DFT results

formula & space group & theory & calculated energy band gap [eV] \\
\hline
Bi₂Sb₄SeTe₈ & Cm & LDA & 0.22 \\